First-principles data

crystal & case & functional & remark & log10(r$_{net}$ / s⁻¹) per site at 150 °C, competing reactions neglected & log10(r$_{net}$ / s⁻¹) per site at 250 °C, competing reactions neglected & log10(r$_{net}$ / s⁻¹) per site at 350 °C, competing reactions neglected \\
\hline
OH-terminated amorphous SiO$_2$ (4.1 OH nm⁻²) & reaction [C4H9O3P]H* + RuO4 → [C4H9O3P]ORuO2(OH)* at a full inhibitor layer of butylphosphonic acid (bound by BuPO3H2 + OH* → PC4H10O3* + H2O; 3.4 per nm²), less one molecule per cell,, lateral cell area 1.45 nm², under 10 Pa of gas & transition-state theory on r2SCAN+rVV10 & not checked against measurements; one patch of a glass that a learned potential made; the slab has a lower form; with estimated vibrations & -5.3 & -4.2 & -3.4 \\